First-principles data

| compound | case | functional | nearest-neighbour Y–Te distance, charge state 0 [angstrom] | off-centre displacement of the Y atom at charge 0 [angstrom] |
|---|---|---|---|---|
| alpha-diantimony tritelluride | Y(Sb) | r2SCAN+rVV10 | 3.07 | 0.11 |
| alpha-diarsenic tritelluride | Y(As), 4i lattice site, nearest-neighbour shell of 3 Te atoms, mean separation 2.67 Å | DD-RSH-CAM | 3.04 | 0.83 |